Simulation summary

Crystal & System & Method & Remark & Result \\
\hline
interstitial H near the Al$_{2}$SiO$_{5}$/GaN(0001) interface & a-Al$_{2}$SiO$_{5}$/GaN(0001) (Ga face) interface 1, 1.8 Å into the a-Al$_{2}$SiO$_{5}$, 1 O bonded at q = +1, 1 Si bonded at q = -1 & r2SCAN & one site in one model; a metastable level in HSE06; includes a wider rearrangement of the stack; the H stays a proton, with its electrons on the stack's own atoms; not converged with the cell's size; the same calculation in HSE06 missed its lab check & transition level above valence band of GaN (0/-1) 0.60 eV \\
Cl-decorated V_O near the interface between SiO$_{2}$ and the polar GaN surfaces & 0.7 Å from the Ga-face GaN (0001) interface (interface 1) into the amorphous SiO$_{2}$ & TASK & one site in one model; a metastable level in HSE06; the same calculation in HSE06 missed its lab check & transition level above valence band of GaN (+1/0) 2.62 eV \\
missing nitrogen atom with 2 added hydrogen atoms near the interface of Si$_{3}$N$_{4}$ with the polar faces of GaN & 1.5 Å from the Ga-face GaN (0001) interface (interface 1) into the amorphous Si$_{3}$N$_{4}$ & HSE06 & one site in one model; one charge is only metastable; the glass itself may hold the carrier; the passivant doesn't stay bonded at the defect; the defect moves or rebonds away from this site; this method missed its lab check & transition level above valence band of GaN (+2/+1) 0.35 eV \\
an N vacancy with added H and F near the interface of Al2O3 on GaN(0001) & 1.5 Å into the GaN from interface 1, the Ga face, (0001), of GaN against Al2O3 & TASK & one site in one model; the same calculation in HSE06 missed its lab check & transition level above valence band of GaN (+1/-1) 2.39 eV \\
V_N with H added near the fully strained Al$_{0.25}$Ga$_{0.75}$N/GaN(0001) interface & 1.6 Å into the Al0.25Ga0.75N from interface 2, the N face, (000-1), of GaN against Al0.25Ga0.75N & TASK & one site in one model; the passivant doesn't stay bonded at the defect; the same calculation in HSE06 missed its lab check & transition level above valence band of GaN (+2/0) 1.83 eV \\